DFT results

| Crystal | Symmetry | Functional | Result |
|---|---|---|---|
| Zr6PdP2 | P-62m | r2SCAN meta-GGA | imaginary dielectric function ε_2 (interband only) at 3 eV 13; imaginary dielectric function ε_2 (interband only) at 5 eV 11 |
| LaPtSi2 | Cmcm | r2SCAN meta-GGA | imaginary dielectric function ε_2 (interband only) at 0.5 eV 47; imaginary dielectric function ε_2 (interband only) at 0.75 eV 38; imaginary dielectric function ε_2 (interband only) at 1 eV 24; imaginary dielectric function ε_2 (interband only) at 1.25 eV 19; imaginary dielectric function ε_2 (interband only) at 1.5 eV 14; imaginary dielectric function ε_2 (interband only) at 2 eV 16 |
| orthorhombic SrAg2InGa | Imm2, no. 44 | r2SCAN meta-GGA | imaginary dielectric function ε_2 (interband only) at 3 eV 7.0; imaginary dielectric function ε_2 (interband only) at 5 eV 4.5 |
| Nb5AlSb2 | I4/mcm | r2SCAN meta-GGA | imaginary dielectric function ε_2 (interband only) at 3 eV 15; imaginary dielectric function ε_2 (interband only) at 5 eV 9.3 |
| tetragonal CrAl | P4/nmm, no. 129 | r2SCAN meta-GGA | imaginary dielectric function ε_2 (interband only) at 3 eV 24; imaginary dielectric function ε_2 (interband only) at 5 eV 10 |
| monoclinic Sc4GePSe2 | P2/m, no. 10 | r2SCAN meta-GGA | imaginary dielectric function ε_2 (interband only) at 3 eV 9.2; imaginary dielectric function ε_2 (interband only) at 5 eV 8.8 |
| trigonal La3Ir2 | P-3m1, no. 164 | r2SCAN meta-GGA | imaginary dielectric function ε_2 (interband only) at 3 eV 17; imaginary dielectric function ε_2 (interband only) at 5 eV 11 |
| tetragonal Sr2Au4SnSb3 | P-4m2, no. 115 | r2SCAN+rVV10 | imaginary dielectric function ε_2 (interband only) at 3 eV 14; imaginary dielectric function ε_2 (interband only) at 5 eV 6.1 |
| orthorhombic Zr2Ni3 | Cmce, no. 64 | r2SCAN meta-GGA | imaginary dielectric function ε_2 (interband only) at 0.5 eV 78; imaginary dielectric function ε_2 (interband only) at 0.75 eV 54; imaginary dielectric function ε_2 (interband only) at 1 eV 49; imaginary dielectric function ε_2 (interband only) at 1.25 eV 42; imaginary dielectric function ε_2 (interband only) at 1.5 eV 37; imaginary dielectric function ε_2 (interband only) at 2 eV 29 |
| tetragonal BaPd4Bi2 | I4/mcm, no. 140 | r2SCAN meta-GGA | imaginary dielectric function ε_2 (interband only) at 0.5 eV 38; imaginary dielectric function ε_2 (interband only) at 0.75 eV 27; imaginary dielectric function ε_2 (interband only) at 1 eV 15; imaginary dielectric function ε_2 (interband only) at 1.25 eV 13; imaginary dielectric function ε_2 (interband only) at 1.5 eV 13; imaginary dielectric function ε_2 (interband only) at 2 eV 11 |
| tetragonal PdPt6Sn | P4/mmm, no. 123 | r2SCAN meta-GGA | imaginary dielectric function ε_2 (interband only) at 3 eV 14; imaginary dielectric function ε_2 (interband only) at 5 eV 5.9 |
| orthorhombic Y2Rh | Pnma, no. 62 | r2SCAN meta-GGA | imaginary dielectric function ε_2 (interband only) at 3 eV 13; imaginary dielectric function ε_2 (interband only) at 5 eV 6.8 |
| orthorhombic BaMg2Al | Cmcm, no. 63 | r2SCAN meta-GGA | imaginary dielectric function ε_2 (interband only) at 3 eV 7.7; imaginary dielectric function ε_2 (interband only) at 5 eV 3.1 |
| monoclinic HgBiSb | P2_1/m, no. 11 | r2SCAN+rVV10 | imaginary dielectric function ε_2 (interband only) at 3 eV 26; imaginary dielectric function ε_2 (interband only) at 5 eV 6.4 |
| AgAuF2 | R-3m | r2SCAN meta-GGA | imaginary dielectric function ε_2 (interband only) at 3 eV 3.1; imaginary dielectric function ε_2 (interband only) at 5 eV 3.6 |
| tetragonal CuAg12Au3 | P4/mmm, no. 123 | r2SCAN meta-GGA | imaginary dielectric function ε_2 (interband only) at 0.5 eV 53; imaginary dielectric function ε_2 (interband only) at 0.75 eV 19; imaginary dielectric function ε_2 (interband only) at 1 eV 5.8; imaginary dielectric function ε_2 (interband only) at 1.25 eV 2.6; imaginary dielectric function ε_2 (interband only) at 1.5 eV 1.5; imaginary dielectric function ε_2 (interband only) at 2 eV 0.64 |
| orthorhombic Ti2NbSi6 | C222, no. 21 | r2SCAN meta-GGA | imaginary dielectric function ε_2 (interband only) at 0.5 eV 41; imaginary dielectric function ε_2 (interband only) at 0.75 eV 29; imaginary dielectric function ε_2 (interband only) at 1 eV 23; imaginary dielectric function ε_2 (interband only) at 1.25 eV 21; imaginary dielectric function ε_2 (interband only) at 1.5 eV 20; imaginary dielectric function ε_2 (interband only) at 2 eV 17 |
| tetragonal LaPd5P | P4/mmm, no. 123 | r2SCAN meta-GGA | imaginary dielectric function ε_2 (interband only) at 0.5 eV 38; imaginary dielectric function ε_2 (interband only) at 0.75 eV 21; imaginary dielectric function ε_2 (interband only) at 1 eV 20; imaginary dielectric function ε_2 (interband only) at 1.25 eV 22; imaginary dielectric function ε_2 (interband only) at 1.5 eV 20; imaginary dielectric function ε_2 (interband only) at 2 eV 21 |
| RhPt3B | Immm | r2SCAN meta-GGA | imaginary dielectric function ε_2 (interband only) at 0.5 eV 139; imaginary dielectric function ε_2 (interband only) at 0.75 eV 70; imaginary dielectric function ε_2 (interband only) at 1 eV 40; imaginary dielectric function ε_2 (interband only) at 1.25 eV 28; imaginary dielectric function ε_2 (interband only) at 1.5 eV 22; imaginary dielectric function ε_2 (interband only) at 2 eV 14 |
| Hf2MoGa5 | I4/mmm | r2SCAN meta-GGA | imaginary dielectric function ε_2 (interband only) at 0.5 eV 80; imaginary dielectric function ε_2 (interband only) at 0.75 eV 46; imaginary dielectric function ε_2 (interband only) at 1 eV 35; imaginary dielectric function ε_2 (interband only) at 1.25 eV 27; imaginary dielectric function ε_2 (interband only) at 1.5 eV 26; imaginary dielectric function ε_2 (interband only) at 2 eV 22 |
| monoclinic SrRhZn3 | C2/m, no. 12 | r2SCAN meta-GGA | imaginary dielectric function ε_2 (interband only) at 3 eV 6.3; imaginary dielectric function ε_2 (interband only) at 5 eV 4.9 |
| CaCu2Sn | P63/mmc | r2SCAN meta-GGA | imaginary dielectric function ε_2 (interband only) at 0.5 eV 26; imaginary dielectric function ε_2 (interband only) at 0.75 eV 18; imaginary dielectric function ε_2 (interband only) at 1 eV 14; imaginary dielectric function ε_2 (interband only) at 1.25 eV 16; imaginary dielectric function ε_2 (interband only) at 1.5 eV 20; imaginary dielectric function ε_2 (interband only) at 2 eV 10 |
| orthorhombic TaNbV2Ni2 | Amm2, no. 38 | r2SCAN meta-GGA | imaginary dielectric function ε_2 (interband only) at 3 eV 20; imaginary dielectric function ε_2 (interband only) at 5 eV 12 |
| Zr2Ni | Pnma | r2SCAN meta-GGA | imaginary dielectric function ε_2 (interband only) at 0.5 eV 63; imaginary dielectric function ε_2 (interband only) at 0.75 eV 43; imaginary dielectric function ε_2 (interband only) at 1 eV 36; imaginary dielectric function ε_2 (interband only) at 1.25 eV 33; imaginary dielectric function ε_2 (interband only) at 1.5 eV 25; imaginary dielectric function ε_2 (interband only) at 2 eV 20 |
| tetragonal Nb2NiSn | P4/mmm, no. 123 | r2SCAN meta-GGA | imaginary dielectric function ε_2 (interband only) at 3 eV 14; imaginary dielectric function ε_2 (interband only) at 5 eV 14 |
| hexagonal CaCrGe3 | P6_3/mmc, no. 194 | r2SCAN meta-GGA | imaginary dielectric function ε_2 (interband only) at 0.5 eV 9.2; imaginary dielectric function ε_2 (interband only) at 0.75 eV 9.1; imaginary dielectric function ε_2 (interband only) at 1 eV 7.9; imaginary dielectric function ε_2 (interband only) at 1.25 eV 16; imaginary dielectric function ε_2 (interband only) at 1.5 eV 27; imaginary dielectric function ε_2 (interband only) at 2 eV 28 |
| tetragonal TaIr3Ga2 | P4/mmm, no. 123 | r2SCAN meta-GGA | imaginary dielectric function ε_2 (interband only) at 0.5 eV 18; imaginary dielectric function ε_2 (interband only) at 0.75 eV 12; imaginary dielectric function ε_2 (interband only) at 1 eV 9.2; imaginary dielectric function ε_2 (interband only) at 1.25 eV 11; imaginary dielectric function ε_2 (interband only) at 1.5 eV 15; imaginary dielectric function ε_2 (interband only) at 2 eV 21 |
| orthorhombic Sc3Cu2Ga2 | Immm, no. 71 | r2SCAN meta-GGA | imaginary dielectric function ε_2 (interband only) at 3 eV 8.4; imaginary dielectric function ε_2 (interband only) at 5 eV 8.5 |
| tetragonal Zr2Cd | I4/mmm, no. 139 | r2SCAN meta-GGA | imaginary dielectric function ε_2 (interband only) at 3 eV 14; imaginary dielectric function ε_2 (interband only) at 5 eV 7.0 |
| Mg2Ag3Sn | P2/m | r2SCAN meta-GGA | imaginary dielectric function ε_2 (interband only) at 3 eV 9.7; imaginary dielectric function ε_2 (interband only) at 5 eV 2.1 |
| tetragonal Ca2MgPd3Sn4 | P-4m2, no. 115 | r2SCAN meta-GGA | imaginary dielectric function ε_2 (interband only) at 0.5 eV 82; imaginary dielectric function ε_2 (interband only) at 0.75 eV 33; imaginary dielectric function ε_2 (interband only) at 1 eV 23; imaginary dielectric function ε_2 (interband only) at 1.25 eV 19; imaginary dielectric function ε_2 (interband only) at 1.5 eV 16; imaginary dielectric function ε_2 (interband only) at 2 eV 7.0 |
| Sc5Ni2 | Ibam | r2SCAN meta-GGA | imaginary dielectric function ε_2 (interband only) at 0.5 eV 42; imaginary dielectric function ε_2 (interband only) at 0.75 eV 32; imaginary dielectric function ε_2 (interband only) at 1 eV 23; imaginary dielectric function ε_2 (interband only) at 1.25 eV 25; imaginary dielectric function ε_2 (interband only) at 1.5 eV 26; imaginary dielectric function ε_2 (interband only) at 2 eV 18 |